Calculated properties

formula	symmetry	system	method	V/N [Å³ per atom]
HfZrPd2Al2	P-62m	-	GGA-PBEsol	17
HfTi₂SiO₈	Pm	-	GGA-PBEsol	10
Hf₃CN₂	P2/m	-	GGA-PBEsol	12
K₆NCl₃	Fm3̄m	-	PBEsol+D3	33
Hf₂CN	R3̄m	(112̄0) biaxial strain, ε = +1%	GGA-PBEsol	12
Mg₃GaAlO₆	R3m	+1% strain applied along the [0001] axis	MACE-MPA-0 (machine-learned potential)	11
HfMoN2	P-6m2	-	GGA-PBEsol	11
ScAlGa₂O₆	R3	-	DFT-LDA	10